First-principles data

crystal & system & functional & remark & result \\
\hline
clean monoclinic ZrO$_{2}$($\bar{1}$11) slab & C atom (bonded to 2 H, C and Zn) of intact adsorbed ZnEt2, areal coverage of 0.75 per square nanometer & PBEsol ΔSCF on r²SCAN+rVV10 geometries & its lab check passed, but had no case like this & C 1s binding energy (referenced to the vacuum level of the adsorbate-free surface, calibrated to one measured line) 288.84 eV \\
α-cristobalite SiO2(101) with 4.9 single silanols per nm² & C atom (in C8H24GeO2SbSi2; bonded to 3 H and O; one of 2 alike) of the adsorbed product of the step O-Ge(OMe)3* + Sb(SiMe3)3 → O-Ge(OMe)2(Sb(SiMe3)2)* + SiMe3(OMe) (earlier: Ge(OMe)4 binds at O-H and loses OMe as MeOH), coverage 0.61 per nm² & r²SCAN ΔSCF on r²SCAN+rVV10 geometries & its lab check passed, but had no case like this; the product may have lower forms; less sure, as electrons probably drifted into a level that the hole pulls down & C 1s binding energy (referenced to the vacuum level of the adsorbate-free surface, calibrated to one measured line) 291.88 eV \\
clean β-Ga$_{2}$O$_{3}$(010) surface & C atom (bonded to O and 2 C, and to O of the surface) of intact adsorbed acetylacetone (enol), areal coverage of 0.73 per square nanometer & PBEsol ΔSCF on r²SCAN+rVV10 geometries & its lab check passed, but had no case like this; the surface is metastable, as it has a lower form; at best metastable, as a reacted form is lower; a bond of the surface opens & C 1s binding energy (referenced to the vacuum level of the adsorbate-free surface, calibrated to one measured line) 293.20 eV \\
bare Si(111), with adatoms and rest atoms (2×2) & C atom (bonded to 2 H, C and S) of intact adsorbed EtSH, coverage 0.65 per nm² & PBEsol ΔSCF on r²SCAN+rVV10 geometries & its lab check passed, but had no case like this; the real surface's full reconstruction is left out; at best metastable, as a reacted form is lower; less sure, as electrons probably drifted into a level that the hole pulls down & C 1s binding energy (referenced to the vacuum level of the adsorbate-free surface, calibrated to one measured line) 291.01 eV \\
amorphous Al2O3 with 7.2 OH per nm² & C atom (bonded to 3 H and C) of intact adsorbed BuPO3H2, coverage 0.45 per nm² & r²SCAN ΔSCF on r²SCAN+rVV10 geometries & its lab check passed, but had no case like this; one small patch, and a learned potential made the glass; the surface is metastable, as it has a lower form & C 1s binding energy (referenced to the vacuum level of the adsorbate-free surface, calibrated to one measured line) 289.85 eV \\
fluorinated monoclinic HfO2(-111), with 18.3 F per nm² & C atom (bonded to 2 H, O and C; C-O 1.46 Å, C-C 1.50 Å) of intact adsorbed Si(OEt)4, coverage 0.76 per nm² & PBEsol ΔSCF on r²SCAN+rVV10 geometries & its lab check passed, but had no case like this; the surface is metastable, as it has a lower form; a bond of the surface opens & C 1s binding energy (referenced to the vacuum level of the adsorbate-free surface, calibrated to one measured line) 292.80 eV \\
β-Si$_{3}$N$_{4}$ (10$\bar{1}$0) facet functionalized with NH$_{2}$ at 4.5/nm² and NH at 4.5/nm² & C atom (in C5H7O2, which has no bond to the surface; bonded to H and 2 C) of reacted acetylacetone (enol) (split into C5H7O2 (with no bond to the surface) and H (on N)), areal coverage of 0.76 per square nanometer & r²SCAN ΔSCF on r²SCAN+rVV10 geometries & its lab check passed, but had no case like this; other products may be lower & C 1s binding energy (referenced to the vacuum level of the adsorbate-free surface, calibrated to one measured line) 288.08 eV \\
bare GaN(10-10) & C atom (in CH3; bonded to 3 H, and to Ga of the surface) of reacted AlMe2Cl (split into CH3AlCl (on Ga and N) and CH3 (on Ga)), coverage 1.01 per nm² & HSE06 ΔSCF on r²SCAN+rVV10 geometries & its lab check passed, but had no case like this; other products may be lower & C 1s binding energy (referenced to the vacuum level of the adsorbate-free surface, calibrated to one measured line) 288.02 eV \\
bare 4H-polytype SiC(11$\bar{2}$0) & surface C atom (bonded to H and 3 Si; level with the adsorbate-free surface's top heavy atom) beside reacted H2O (split into OH (on Si) and H (on C)), areal coverage of 0.93 per square nanometer & PBEsol ΔSCF on r²SCAN+rVV10 geometries & other products may be lower & C 1s binding energy (referenced to the vacuum level of the adsorbate-free surface, calibrated to one measured line) 288.94 eV; binding energy offset of the carbon 1s photoemission peak from the substrate's own peak 0.84 eV \\
Ru(0001) with one fcc-bound H atom per top-layer Ru atom & C atom (in a molecule with no bond to the surface; bonded to 2 H and 2 C; one of 4 alike) of intact adsorbed HexSH, areal coverage of 0.99 per square nanometer & r²SCAN ΔSCF on r²SCAN+rVV10 geometries & its lab check passed, but had no case like this; the hole is probably overscreened in this small cell & E$_{B}$(C 1s) (E$_{F}$ = 0, calibrated to one experimental line) 284.25 eV \\
clean Ge(100)-p(2×2) with buckled dimers & C atom (in C6H18HfN3; bonded to 3 H and N; C-N 1.45 Å; one of 2 alike) of the adsorbed product of the step Hf(NMe2)3* → Hf(NMe2)2* + NMe2* (earlier: Hf(NMe2)4 dissociates at its bond to NMe2), areal coverage of 0.78 per square nanometer & HSE06 ΔSCF on r²SCAN+rVV10 geometries & its lab check passed, but had no case like this; the product may have lower forms & C 1s binding energy (referenced to the vacuum level of the adsorbate-free surface, calibrated to one measured line) 290.44 eV \\
clean Pd(111) & C atom (bonded to H and 2 C, and to 2 Pd of the surface) of intact adsorbed Ru(EtCp)2, areal coverage of 0.95 per square nanometer & r²SCAN ΔSCF on r²SCAN+rVV10 geometries & its lab check passed, but had no case like this; partly dissociated, with a bond stretched by over 18% & E$_{B}$(C 1s) (E$_{F}$ = 0, calibrated to one experimental line) 284.08 eV \\
clean Rh(111) & C atom (in C2H6Al; bonded to 3 H and Al, and to Rh of the surface) of the adsorbed product of the step AlMe3 → AlMe2* + Me*, areal coverage of 1.01 per square nanometer & RPBE ΔSCF on r²SCAN+rVV10 geometries & its lab check passed, but had no case like this; the product may have lower forms & E$_{B}$(C 1s) (E$_{F}$ = 0, calibrated to one experimental line) 283.63 eV \\
clean Cu(111) & C atom (bonded to 2 H, C and Ru) of intact adsorbed RuCpEt(CO)2, areal coverage of 1.14 per square nanometer & RPBE ΔSCF on r²SCAN+rVV10 geometries & its lab check passed, but had no case like this & E$_{B}$(C 1s) (E$_{F}$ = 0, calibrated to one experimental line) 284.13 eV \\
clean Co(0001) & C atom (in CH3; bonded to 3 H, and to 3 Co of the surface) of the adsorbed product of the step GaMe3 → GaMe2* + Me*, areal coverage of 1.19 per square nanometer & PBEsol ΔSCF on r²SCAN+rVV10 geometries & its lab check passed, but had no case like this; the product may have lower forms & E$_{B}$(C 1s) (E$_{F}$ = 0, calibrated to one experimental line) 283.93 eV \\
hydroxylated hexagonal La2O3(0001), with 10.0 OH per nm² & C atom (in C3H7AlO; bonded to H, O and 2 C) of the adsorbed product of the step O-H* + O-AlMe(OiPr)* → (O)2Al(OiPr)* + CH4 (earlier: AlMe2(OiPr) monomer binds at O-H and loses Me as CH4), coverage 0.83 per nm² & r²SCAN ΔSCF on r²SCAN+rVV10 geometries & its lab check passed, but had no case like this; one of several forms of this termination; the surface is metastable, as it has a lower form; the product may have lower forms; a little less sure, as it converged slowly & C 1s binding energy (referenced to the vacuum level of the adsorbate-free surface, calibrated to one measured line) 290.56 eV \\
bare diamond(100), with symmetric dimers (2×1) & surface C atom (bonded to 3 C, and to Si of the adsorbate; 0.2 Å above the adsorbate-free surface's top heavy atom) beside reacted SiMe3Cl (split into C2H6ClSi (on C) and CH3 (on C)), coverage 0.99 per nm² & HSE06 ΔSCF on r²SCAN+rVV10 geometries & its lab check passed, but had no case like this; other products may be lower & C 1s binding energy (referenced to the vacuum level of the adsorbate-free surface, calibrated to one measured line) 290.33 eV; binding energy offset of the carbon 1s photoemission peak from the substrate's own peak -0.67 eV \\
a-Ta$_{2}$O$_{5}$ (4.7 OH/nm²) & C atom (in C7H12NOZr; bonded to H, 2 C and Zr; one of 5 alike) of the adsorbed product of the step O-Zr(C5H5)(NMe2)2* + H2O → O-Zr(C5H5)(NMe2)(OH)* + HNMe2 (earlier: ZrCp(NMe2)3 binds at O-H and loses NMe2 as HNMe2), areal coverage of 0.79 per square nanometer & HSE06 ΔSCF on r²SCAN+rVV10 geometries & its lab check passed, but had no case like this; one small patch, and a learned potential made the glass; the surface is metastable, as it has a lower form; the product may have lower forms & C 1s binding energy (referenced to the vacuum level of the adsorbate-free surface, calibrated to one measured line) 289.88 eV \\